First-principles data

TASK run on vacant O site near the amorphous SiO2/monolayer MoS2 interface, at a depth of 5.5 Å in amorphous SiO2 from interface 2, 2-fold coordinated by Si (remark: one site in one model; one charge is only metastable; the same calculation in HSE06 missed its lab check) finished: transition level above valence band of monolayer MoS2 (+1/0) = -1.74 eV
HSE06+D3(BJ) run on O vacancy with 2 N in place of 2 O beside it near the interface of amorphous HfO2 on monolayer MoS2, 1.1 Å from interface 1 on the amorphous HfO2 side (remark: one site in one model; involves a charge at which two N have bonded as N2 or its anion; the defect moves or rebonds away from this site; includes a wider rearrangement of the stack; this method missed its lab check) finished: transition level above valence band of monolayer MoS2 (+6/+4) = 1.55 eV, transition level above valence band of monolayer MoS2 (+4/+3) = 1.87 eV, transition level above valence band of monolayer MoS2 (+3/0) = 1.91 eV
TASK run on (V_S + H) near the interface of monolayer MoS2 with an overlying amorphous Al2O3 film, within 1L MoS2, 1.5 Å away from interface no. 1 (remark: one site in one model; the same calculation in HSE06 missed its lab check) finished: transition level above valence band of monolayer MoS2 (0/-1) = 1.32 eV